Q: What does PBE give for the ordered NbSe1.2S0.8 (0001) surface (P-6m2)?
A: The surface energy is 0.02 J/m².

Q: What does LDA give for Ta2N3 (P-4m2)?
A: The volume is 9.9 Å³ per atom.

Q: What does r2SCAN give for Sr2Ga3Al (P-6m2)?
A: The net moment is 0.00 μB per atom.

Q: What does r²SCAN+rVV10 give for the (0001) surface of TlScSe2 (R-3m)?
A: The ionization potential is 3.97 eV.

Q: What does PBE give for LaN2 (I4/mcm)?
A: The net moment is 0.00 μB per atom.

Q: What does r2SCAN give for NdNiCuSi2 (I-4m2)?
A: The energy of formation is -0.72 eV per atom.

Task: estimate the r²SCAN+rVV10 result for the (111) surface of LuRh (Pm-3m).
Answer: surface energy 2.10 J/m²

Task: estimate the r2SCAN result for the Ti4Ge2N3 (0001) surface (P-3m1) (remark: on (0001), nearest to Ge).
Answer: barrier to splitting gaseous H2 in r2SCAN 0.35 eV, transition-state energy for splitting H2 in r2SCAN 0.35 eV and energy of H2's fragments side by side in r2SCAN -0.56 eV

Task: estimate the DFT code (PBE-D3) result for CHFClI.
Answer: lattice energy 46.5 kJ/mol, molar volume 65.2 cm³/mol and density 2.98 g/cm³

Task: estimate the r2SCAN result for Hf2MnInPb2 (P4/mmm) (remark: the magnetic order is undecided).
Answer: largest atomic moment 3.46 μB, magnetisation 0.00 T, size of the spin polarisation at Fermi level 0.0 % and lead of parallel spins over the best other order -2.7 meV per magnetic atom

Task: estimate the VASP (RPBE) result for Au on Ir(111).
Answer: lowest exchange energy with the second layer 1.45 eV, height of OH above the scaling line 0.18 eV, overpotential of oxygen reduction 0.789 V and dissolution potential 1.58 V

Task: estimate the r²SCAN solubility by mass action in a pair-diffusion simulation result for silicon with an initial As concentration of 5×10²⁰ cm⁻³ in the top 40 nm and 1×10¹⁸ cm⁻³ background B, after 0.002 s of diffusion at 1250 °C and 5 times the interstitial level.
Answer: active dopant at the surface 24.0 10¹⁹ cm⁻³